## gaseous AlH2(NH2), name: amidodihydridoaluminium
B2GP-PLYP-D3(BJ)//ωB97X-D3(BJ) results
remark: not checked against measurements; the ion is at best metastable
adiabatic electron affinity EA_ad: -0.25 eV
anion vertical detachment energy: 0.42 eV

## AlN(10-10), with one NH2 on each top Al and one H on each top N, band of the symmetric N-H stretch of weakly hydrogen-bonded NH2 bonded to Al (4 modes per cell) at the reacting site after the step N-H* + MoO2Cl2 → N-MoO2Cl* + HCl, 0.9 nm² cell
r2SCAN+rVV10 results
remark: the product may have lower forms
mean length of the bonds involved in the stretch: 1.016 Å
Cartesian spring constant between the bonded atoms along the internuclear axis: 40.1 eV/Å²
hydrogen-bond length from H to N or O: 2.33 Å

## the aqueous oxidation of the Si-Si bond of Si(SiH3)(OH)2-SiH3 (a cluster model of silicon) by H2O2, 3 further explicit waters, etchant at 1 mol/L, multistep oxidation
ωB97M-V/SMD//B3LYP-D4 results
remark: this method missed its lab check
ΔG‡ at 25 °C (maximum rise in G from the reactants or any prior minimum): 86.6 kJ/mol
log10 of the Eyring rate constant per bond (s⁻¹) at 25 °C and 1 M etchant: -2.4
Eyring log(k2/M⁻¹ s⁻¹) per bond at 25 °C and infinite dilution: -2.4

## O2 on clean Si0.5Ge0.5(100)-p(2×2) with buckled dimers, molecular adsorbate, areal density 0.82 nm⁻²
r2SCAN+rVV10 results
remark: one random arrangement of the alloy; at best metastable, as a reacted form is lower in r2SCAN+rVV10
Bader charge on the adsorbate (net, positive for electron loss): -1.42 e
adsorption-induced change in vacuum level, ΔE_vac: 0.43 eV
size of the Hirshfeld-partitioned spin moment on the adsorbed species: 0.00 μ_B

## BHBr2* → BHBr* + Br* on Mo(110)
rev-vdW-DF2 results
remark: this method missed its lab check; the saddle is mainly another motion than the bond's breaking
energy barrier for the surface reaction from the adsorbed initial state: 0.01 eV
transition-state level on the energy profile, with the gas-phase reactant as zero: -2.77 eV

## t-phase Hf0.5Zr0.5O2 (space group P42/nmc) with 3.12 cation% C, no applied stress, one SQS realization with cell contents Zr16Hf15CO64
HSE06 on r2SCAN+rVV10 geometries results
remark: not checked against measurements; the tetragonal cell is distorted, and is tetragonal only on average
highest occupied level relative to that of the polar Pca2_1 phase, aligned at the anions: -0.17 eV
CBM relative to the polar Pca21 phase's CBM, anion-aligned: 0.31 eV

## a 4-atom Ru cluster on bare α-MoO3(010), lowest form found, unreacted with the surface
rev-vdW-DF2 results
remark: the same calculation in r2SCAN+rVV10 missed its lab check
energy per atom to break the cluster up completely into isolated adatoms on the surface: 0.91 eV
energy per atom above the bulk-metal reference: 2.05 eV
cohesive energy per atom of the adsorbed cluster, including its bonding to the surface, vs. free atoms (positive = bound): 5.11 eV
dissociation energy into adsorbed 2-atom and 2-atom clusters: 0.63 eV

## reaction Ru(cymene)(chd)* → Ru(cymene)* + chd* on Ru(10-15), chd: 1,3-cyclohexadiene, cymene: p-cymene
rev-vdW-DF2 results
remark: this method missed its lab check
energy barrier for the surface reaction from the adsorbed initial state: 0.48 eV
transition-state level on the energy profile, with the gas-phase reactant as zero: -5.18 eV